Formula	Space group	Method	Remark	Electron effective mass m* [m_0]
PbPdYLi	F-43m	WC	doubtful: the gap is so narrow that the bands may be inverted	0.59
NbHf2YO8	I-4	GGA-PBEsol	-	2.13
NbSc2KO6	R3	GGA-PBEsol	doubtful	3.04
Th3Te3H3IBr2	Cm	r2SCAN+rVV10	doubtful	2.52
Te4O4Se3S	Cm	HSE06+D3(BJ)	-	0.23
Rb2FrI2Br	Cm	HLE16	-	0.47
TlLiGeF6	P312	r²SCAN	-	0.88
TiPbLa2O6	R-3	rSCAN	doubtful	1.05